SevenNet-l3i5 (machine-learned potential) gives CsRbSrTe₂O₈ (R3m) (remark: without LO-TO splitting) a top zone-centre optical mode of 809 cm-1.
r²SCAN gives TaPt (Cmcm) (+3% (010) biaxial strain) (remark: without LO-TO splitting) a top zone-centre optical mode of 164 cm-1.